{"formula": "O3* → O2* + O* on Rh(211) with 7.5 × 10¹⁴ O atoms/cm² present beforehand", "case": "1.07 nm² surface supercell", "xc": "harmonic transition-state theory on optB88-vdW//rev-vdW-DF2", "remark": "the same calculation in rev-vdW-DF2 missed its lab check on clean surfaces' barriers; an adsorbed state may be short-lived; the layer rearranges into a higher form than its reference, and a lower one may exist; no saddle, as the path falls straight to the products", "common logarithm of the rate constant of the back reaction in s⁻¹ per site, at 300 °C and unit coverages": -3.4}